{"compound": "a-InGaZnO4 at a low density of 5.53 g/cm³", "system": "O atom (bonded to 2 Ga and 1 Zn; to 1 In, 2 Ga and 1 Zn without the defect; 3.20 Å from the defect) at an O vacancy with one H 2.6 Å away (charge -1; as H on metal; the missing O was bonded to 2 In and 1 Zn; the metals nearest to the vacant site are In at 1.5 Å, In at 1.9 Å, Zn at 3.3 Å, Zn at 3.4 Å and Zn at 3.5 Å)", "method": "HSE06 on r2SCAN geometries", "remark": "such values missed their lab check; a learned potential made the glass; the structure isn't a minimum in HSE06; metals trap two of the electrons, and in HSE06 such forms are almost never as stable as charge +1", "quadrupole coupling C_Q of ¹⁷O [MHz]": 3.76}
{"compound": "a-SiO2 on a-InGaZnO4", "system": "Ga vacancy with added H (charge -2; 3.0 Å into the amorphous InGaZnO4 from the interface; nearest its centre are H at 0.7 Å, O at 1.4 Å and O at 1.5 Å) in a stack", "method": "PBEsol on HSE06 geometries", "remark": "atoms' shifts narrowly missed their lab check; one small model of the interface; includes a wider rearrangement of the stack", "initial-state O 1s binding-energy shift caused by the defect (one atom 1.4 Å from the defect's centre) [eV]": -0.40, "initial-state O 1s binding-energy shift caused by the defect (one atom 1.5 Å from the defect's centre) [eV]": -0.41, "initial-state O 1s binding-energy shift caused by the defect (one atom 2.0 Å from the defect's centre) [eV]": 0.06, "initial-state Ga 2p binding-energy shift caused by the defect (one atom 2.0 Å from the defect's centre) [eV]": 0.12, "initial-state Zn 2p binding-energy shift caused by the defect (one atom 2.0 Å from the defect's centre) [eV]": -0.16, "initial-state In 3d binding-energy shift caused by the defect (one atom 2.7 Å from the defect's centre) [eV]": -0.43}
{"compound": "(110)-oriented CuCl surface", "system": "reaction Cu* + Cl* + HNMe2(g) → Cu vacancy + Cu(NMe2)(g) + HCl(g) at a top Cu atom (originally bonded to 3 Cl), 1.60 nm^2 surface supercell", "method": "r2SCAN+rVV10", "remark": "this method missed its lab check on which materials etch; the whole slab distorted, so it may not be the real surface", "overall reaction energy per atom removed [eV]": 4.44}
{"compound": "amorphous In-Ga oxide (In:Ga = 2:1)", "system": "O atom (bonded to 4 In; 3.07 Å from the defect) at interstitial H (charge -1; as H on metal; nearest metals In at 2.0 Å, In at 2.0 Å, Ga at 3.0 Å, Ga at 3.2 Å and In at 3.5 Å)", "method": "r2SCAN", "remark": "not checked against measurements; a learned potential made the glass; usually not the lowest form at this charge; includes a lasting rearrangement of the glass; without the cell's charged background, about 0.2 eV higher per unit of positive charge; with the core hole its sign may differ", "initial-state O 1s binding-energy shift (relative to its element's mean in the defect-free film) [eV]": -0.44, "initial-state O 1s binding-energy shift (relative to the same atom without the defect) [eV]": -0.10}
{"compound": "hydroxylated monoclinic ZrO2 (-111) facet with 4.5 μ-OH groups per nm²", "system": "N atom (bonded to 2 C and Zr, and to Zr of the surface; one of 2 alike) of intact adsorbed ZrCp(NMe2)3, surface coverage 0.75 nm⁻²", "method": "r2SCAN+rVV10", "remark": "partly dissociated, with a bond stretched by over 18%; a bond of the surface opens", "bond length N-C [Å]": 1.48, "bond length N-Zr [Å]": 2.25, "bond length N-Zr (to the surface) [Å]": 2.43, "height above the adsorbate-free surface's top heavy atom [Å]": 1.1}
{"compound": "TaBr5* → TaBr4* + Br* on Cl-precovered, Si-terminated TaSi2(10-12) (7.9 Cl/nm²)", "system": "cell cross-section 1.53 nm^2", "method": "harmonic transition-state theory on optB88-vdW//rev-vdW-DF2", "remark": "the same calculation in rev-vdW-DF2 missed its lab check on clean surfaces' barriers; the surface itself rearranges; the layer rearranges into a lower form than its reference; counts from the reactant's rearranged layer; the top may be too high, as its layer is in a higher form than the reactant's; may include a further rebuilding of the surface; may be too fast, as any rise to the separated fragments isn't counted", "log10 of the forward rate constant in s⁻¹ (200 °C)": 1.1, "log10 of the forward rate constant in s⁻¹ (300 °C)": 3.2, "log10 of the forward rate constant in s⁻¹ (400 °C)": 4.6}
{"compound": "substitutional Bi on the W site in amorphous W4N", "system": "avg. over sites", "method": "r2SCAN", "remark": "not checked against measurements; a learned potential made the glass; only 2 sites gave a value; sites were chosen for an easy hop of the host's atom", "binding energy to a neighbouring W vacancy (positive if they attract) [eV]": 1.44}
{"compound": "a-InGaZnO (In:Ga:Zn = 2:1:2)", "system": "In atom (bonded to 5 O at 2.08 to 2.27 Å), defect-free, melt-quenched sample 7", "method": "LAK on r2SCAN geometries", "remark": "such values missed their lab check, which had only other elements; a learned potential made the glass", "quadrupole coupling C_Q of ¹¹⁵In [MHz]": 128}
{"compound": "CoSi2", "space_group": "Fm-3m, No. 225", "system": "solute Os atoms, rich limits from the elemental reference phases or the onset of spontaneous vacancy formation, neglecting secondary compound phases", "method": "optB86b-vdW on r2SCAN geometries", "remark": "the same calculation in r2SCAN missed its lab check; this route is in doubt", "equilibrium activation energy of diffusion by Co vacancies, from its most stable site (Co-rich) [eV]": 5.13, "equilibrium activation energy of diffusion by Co vacancies, from its most stable site (Si-rich) [eV]": 2.72}
{"compound": "perovskite cell of 8 BaZrO3 units with 4 of its zirconium atoms replaced by hafnium", "system": "one special quasirandom structure, stress-free geometry, space group P2/m, pseudocubic a ≤ b ≤ c, mechanically clamped single domain at 0 K", "method": "PBEsol", "remark": "the same calculation in r2SCAN+rVV10 missed its lab check; its symmetry isn't settled", "mean static permittivity": 48.5, "static permittivity along a": 49.2, "static permittivity along b": 49.3, "static permittivity along c": 47.1}
{"compound": "the reaction HCOOH* → CHOH* + O* on Ru(10-15) precovered with 5.9 C2H5 per nm²", "system": "1.35 nm² cell", "method": "rev-vdW-DF2", "remark": "this method missed its lab check on clean surfaces' barriers; the layer rearranges into a higher form than its reference, and a lower one may exist; the layer has a lower arrangement that the search missed; the search may have missed a lower arrangement of the layer", "activation barrier from the adsorbed reactant [eV]": 1.03}
{"compound": "Ga dangling bond (backed by two As and one O) with Si in place of the Ga near the interface of Al2O3 on Ga-terminated GaAs(001)", "system": "in GaAs, 0.5 Å from the lower cation-terminated GaAs(001)/Al2O3 interface (no. 2)", "method": "TASK", "remark": "one site in one model; the same calculation in HSE06 missed its lab check", "transition level above valence band of GaAs (+1/0) [eV]": 0.28}
{"compound": "bare α-quartz SiO2(0001) reconstructed into surface Si–O–Si bridges", "system": "etch step (*O)2SiF2 + HF(g) → (*O)SiF3 + *OH (HF breaking the Si-O back bond; once the site has reacted with 2 HF), supercell cross-section 1.44 nm²", "method": "rev-vdW-DF2//r2SCAN+rVV10", "remark": "r2SCAN+rVV10 missed its lab check on barriers", "activation barrier (from the adsorbed state) [eV]": 0.79, "transition-state energy (relative to the separated reactants) [eV]": 0.56, "reverse barrier [eV]": 0.87}
{"compound": "the reaction Al(CH3)3* → Al(CH3)2* + CH3* on Al-terminated Al3Ta(110) precovered with 5.7 I per nm²", "system": "1.4 nm² cell", "method": "harmonic transition-state theory on RPBE//rev-vdW-DF2", "remark": "any barrier to entering the layer is left out; only an estimate, as no saddle converged", "log10 of the reaction probability per collision from the gas (300 °C, if the layer doesn't block it)": -11.5}
{"compound": "the first transition state in the aqueous cleavage of the Ti-N bond of Ti(OOH)(OH)2-NHTi(OH)3 (a cluster model of titanium nitride in peroxide) by HF2⁻", "system": "3 further explicit waters, etchant at 1 mol/L, a path on which the metal first binds the new group; at this point: Ti-F forms", "method": "B3LYP-D4/C-PCM", "Ti-N distance (bond to the leaving group) [Å]": 2.110, "magnitude of the imaginary frequency [cm-1]": 109, "Ti-F distance (forming bond) [Å]": 2.798, "angle between the forming bond and the bond to the leaving group [degrees]": 86}
{"compound": "ScAl7N8", "space_group": "Cm", "system": "interstitial Ta, an ordered alloy", "method": "r2SCAN", "remark": "the spin is unsure; a lower state may be missing", "local moment on the Ta atom (charge 0, in its PAW sphere) [μB]": 0.39}
{"compound": "Co segregated at the Σ3 (112)[1-10] symmetric tilt grain boundary in fcc Rh", "system": "A = 0.71 nm² per solute", "method": "RPBE", "remark": "the same calculation in r2SCAN missed its lab check", "segregation energy from a substitutional site in bulk Rh (negative if bound) (most stable site) [eV]": -0.11}
{"compound": "NbF5* on NbSi2(10-12) (Si-terminated) with 13.7 F per nm² pre-adsorbed", "system": "cell cross-section 1.53 nm^2", "method": "optB88-vdW//rev-vdW-DF2", "remark": "the same calculation in rev-vdW-DF2 missed its lab check on clean surfaces; the surface itself rearranges; an adsorbed state may be short-lived; it may split as it lands; may include a further rebuilding of the surface", "adsorption energy (negative if bound) [eV]": -0.62}
{"compound": "antiparallel bilayer of CdI2-type CaCl2 in AbC CbA stacking", "system": "bottom-up stacking notation, uppercase anions", "method": "rev-vdW-DF2", "remark": "not checked against measurements", "energy relative to AbC AcB stacking [meV per unit cell]": 61.65, "interlayer spacing between the facing atomic planes [Å]": 3.678}
{"compound": "free-standing β-Ga2O3 (100) slab (C2/m phase) with 6 cation layers", "system": "2×1 slab with H2O adsorbed on both sides, 5 per 35 Å² on each, indexed to a 12.2 × 3.0 × 5.8 Å cell", "method": "r2SCAN+rVV10", "remark": "not checked against measurements; some molecules are loosely bound and turn easily; sensitive to the arrangement of H", "change from the bulk in the spacing between cation layers 1 and 2 (counted from the face with the higher vacuum level) [%]": 0.2, "change from the bulk in the spacing between cation layers 2 and 3 (counted from the face with the higher vacuum level) [%]": 0.3, "change from the bulk in the spacing between cation layers 3 and 4 (counted from the face with the higher vacuum level) [%]": -0.1, "change from the bulk in the spacing between cation layers 4 and 5 (counted from the face with the higher vacuum level) [%]": 0.3, "change from the bulk in the spacing between cation layers 5 and 6 (counted from the face with the higher vacuum level) [%]": 0.2}
{"compound": "substitutional N on the O site near the interface of SiO2 on the polar faces of GaN", "system": "GaN(0001)/a-SiO2, Ga face, interface 1, 1.3 Å into a-SiO2, site coordinated by 1 Ga + 1 Si", "method": "HISS", "remark": "one site in one model; includes a wider rearrangement of the stack; not converged with the cell's size; the same calculation in HSE06 missed its lab check", "effective correlation energy U (charge +2) [eV]": -1.04}
{"compound": "hexagonal MoS2 (2H, P63/mmc) with 6.25% N occupancy of the S site (2.3×10²¹ N atoms/cm³)", "system": "bulk layered material, ordered neutral dopants, lattice constants fixed at pristine r2SCAN+rVV10 values, SOC neglected", "method": "TASK on r2SCAN+rVV10 geometries", "remark": "not checked against measurements; its carriers are neither clearly free nor bound", "energy of the conduction valley at K relative to the valley between Γ and K (undoped host) [eV]": -0.071, "change on doping in the energy of the conduction valley at K relative to the valley between Γ and K [eV]": -0.260}
{"compound": "rutile GeO2 (P42/mnm) containing 7.5×10²⁰ cm⁻³ substitutional Ce on Ge sites (2.08% site fraction)", "system": "q = 0 dopants in a periodic supercell, undoped-host r2SCAN lattice parameters, site symmetry D_2h, scalar-relativistic", "method": "TASK on r2SCAN geometries", "remark": "not checked against measurements; another form is close in energy, and other methods may prefer it", "mean energy of the Ce f level in the conduction band (above the valence band edge) [eV]": 3.68, "bottom of the Ce f level in the conduction band (above the valence band edge) [eV]": 3.50, "top of the Ce f level in the conduction band (above the valence band edge) [eV]": 3.81, "filling of the Ce f level in the conduction band [%]": 0.0, "share on Ce of the Ce f level in the conduction band [%]": 90}
{"compound": "polar o-phase (Pca21) Hf0.5Zr0.5O2 (001) layer between two grounded Cu (001) contacts", "system": "monodomain ordered-alloy ferroelectric 8 cation layers thick, fcc Cu constrained to its in-plane lattice, abrupt interfaces, polarization with respect to Fm-3m fluorite", "method": "self-consistent HSE06 on r2SCAN+rVV10 geometries", "remark": "not checked against measurements; a hybrid is unreliable in the metal", "out-of-plane electric field in the film (negative if it opposes the polarization) [MV/cm]": 1.8}
{"compound": "β-Si3N4(0001) (6.0 OH/nm², 6.0 NH/nm²)", "system": "surface O atom (bonded to Si, and to W of the adsorbate; accepting 2 H bonds from N; 0.1 Å below the adsorbate-free surface's top heavy atom) beside intact adsorbed WF6, surface coverage 0.67 nm⁻²", "method": "PBEsol ΔSCF on r2SCAN+rVV10 geometries", "remark": "its lab check passed, but had no case like this; the surface is metastable, as it has a lower form; a bond of the surface opens", "core-level O 1s binding energy (from the vacuum level of the adsorbate-free surface, calibrated to one measured line) [eV]": 537.16}
{"compound": "cubic BAs", "space_group": "F-43m", "system": "interstitial Cl, charge +1", "method": "r2SCAN", "distance from Cl to B (the nearest B) [Å]": 1.77, "distance from Cl to As (the nearest As) [Å]": 2.09, "distance from Cl to B (the 2nd nearest B) [Å]": 2.49, "distance from Cl to As (the 2nd nearest As) [Å]": 2.52}
{"compound": "a-InGaZnO (In:Ga:Zn = 2:1:1)", "system": "Ga atom (bonded to 4 O; 3.70 Å from the defect) at interstitial H (charge -1; as H on metal; nearest metals In at 1.8 Å, In at 2.7 Å, Zn at 2.8 Å, Zn at 2.9 Å and Zn at 3.5 Å)", "method": "r2SCAN", "remark": "such values missed their lab check; a learned potential made the glass; usually not the lowest form at this charge; the sign means little, as η is near 1", "quadrupole coupling C_Q of ⁷¹Ga [MHz]": -10.3, "field-gradient asymmetry η": 0.90}
{"compound": "the gas-phase ligand exchange HfI4 + Al(C2H5)3 → Hf(C2H5)I3 + Al(C2H5)2I", "method": "ωB97X-D3(BJ)", "Hf-I distance (reacting bond in the first reactant) [Å]": 2.64, "Hf-I Mayer bond order (reacting bond in the first reactant)": 1.26, "Hirshfeld charge on the Hf in the first reactant [e]": 0.39, "Al-C distance (reacting bond in the second reactant) [Å]": 1.96, "Al-C Mayer bond order (reacting bond in the second reactant)": 1.03, "Hirshfeld charge on the Al in the second reactant [e]": 0.57}
{"compound": "CH2CHO adsorbed on Pt(111)", "method": "RPBE//rev-vdW-DF2", "remark": "the same calculation in rev-vdW-DF2 missed its lab check", "formation energy (against CH4(g), H2O(g) and H2(g)) [eV]": 3.23}
{"compound": "Zr(C2H4)Cl3 on the Al-terminated (110) surface of D0₂₃ ZrAl3", "method": "rev-vdW-DF2", "net Bader charge on the adsorbate [e]": -2.14, "work function change on adsorption (one adsorbate per 1.47 nm²) [eV]": 0.04, "highest harmonic wavenumber of the adsorbate [cm-1]": 2971}
{"compound": "ZnSe (F-43m) with Cl replacing 1.56% of the Se atoms (3.4×10²⁰ cm⁻³)", "system": "non-SOC calculation, ordered array of neutral impurities, host at its undoped r2SCAN lattice constants", "method": "r2SCAN", "remark": "not checked against measurements", "Fermi level above the conduction band edge [eV]": 0.853}
{"compound": "hydroxylated m-HfO2(-111) (2.3 terminal OH and 2.3 μ-OH per nm²)", "system": "band of the Hf-O stretch of OH bonded to Hf (one mode per cell) at the reacting site before the step O-H* + TaCl5 → O-TaCl4* + HCl, supercell cross-section 1.3 nm²", "method": "PBEsol", "remark": "not checked against measurements; less sure, as it couples to atoms that were held; rough, from few k-points", "infrared intensity (per cell, summed over both in-plane directions) [km/mol]": 28}